Crystal  Symmetry  Method  Isotropic aggregate VS [km s⁻¹]  Debye characteristic temperature from elastic data [K]
Mo4Pd5Pt3  C2  EAM (force field)  1.499  202.9
Mg₆SSe₅  C2/m  GGA-PBEsol  3.374  411.2
Hg₃Cd₃S₂Se₄  P1  PET-OMAD-S (machine-learned potential)  1.455  162.5
TiSb₂P₂  Amm2  r²SCAN  2.317  277.9